PET-OMat-S (machine-learned potential) run on Pd₂₀Ag₃Au (I4/mmm) finished: polycrystalline transverse sound velocity = 1.849 km/s, Debye temperature derived from elastic moduli = 248.0 K
r2SCAN run on Ti₃Ru₃IrPt₂Sn₃ (Imm2) finished: polycrystalline transverse sound velocity = 2.700 km/s, Debye temperature derived from elastic moduli = 358.8 K
PET-OMat-S+D3(BJ) (machine-learned potential) run on MgZn2Al3Sb3Te3 (Cm) finished: polycrystalline transverse sound velocity = 2.243 km/s, Debye temperature derived from elastic moduli = 241.4 K
MACE-MPA-0 (machine-learned potential) run on Mg₄Pd₆BiSb (C2/m) finished: polycrystalline transverse sound velocity = 1.781 km/s, Debye temperature derived from elastic moduli = 230.8 K
PET-MAD-S 1.6 (machine-learned potential) run on K2Sn4SeS7 (P1) finished: polycrystalline transverse sound velocity = 1.620 km/s, Debye temperature derived from elastic moduli = 172.8 K
PET-OMat-S (machine-learned potential) run on HfTaSb₂ (P2₁) finished: polycrystalline transverse sound velocity = 2.093 km/s, Debye temperature derived from elastic moduli = 251.9 K
PET-OMat-S+D3(BJ) (machine-learned potential) run on In2Al3As4Sb (Imm2) finished: polycrystalline transverse sound velocity = 2.569 km/s, Debye temperature derived from elastic moduli = 287.1 K
r2SCAN run on Ag₂InGaSeTe₃ (P1) finished: polycrystalline transverse sound velocity = 1.651 km/s, Debye temperature derived from elastic moduli = 176.2 K
PET-OMAD-S (machine-learned potential) run on MgPb₇Se₇S (Cm) finished: polycrystalline transverse sound velocity = 1.715 km/s, Debye temperature derived from elastic moduli = 189.8 K
PET-OMat-S (machine-learned potential) run on SrCa3Pd4Cu2Ge6 (Cm) finished: polycrystalline transverse sound velocity = 2.059 km/s, Debye temperature derived from elastic moduli = 252.2 K
SevenNet-l3i5 (machine-learned potential) run on Ga2Sn4BiAs (I-4) finished: polycrystalline transverse sound velocity = 1.063 km/s, Debye temperature derived from elastic moduli = 112.4 K
PET-OMat-S (machine-learned potential) run on ordered Ta₁.₅Nb₂.₅N₃ (Amm2) finished: polycrystalline transverse sound velocity = 3.332 km/s, Debye temperature derived from elastic moduli = 482.6 K